With r2SCAN+D3(BJ), we obtain for Te substituting for Se (site 2 of 2) in SeS (space group P212121) (1 in 16) a substitution energy of 0.08 eV. Calculations on Al substituting for V (6-fold site) in Mo2V2STe7 (space group P3m1) (1 in 6) with SevenNet-l3i5 (machine-learned potential) (remark: doubtful: it includes the strain energy of another functional's geometry) yield a substitution energy of 1.02 eV. Calculations on Co substituting for Ir in ZrTaIr2 (space group P4/mmm) (1 in 16) with PET-OMat-S (machine-learned potential) yield a substitution energy of 1.01 eV. Calculations on N_S (3-fold site) in TlCuHfS3 (space group Cmcm, orthorhombic) (substitution level 1/18) with PET-OMat-S (machine-learned potential) yield a substitution energy of 1.51 eV.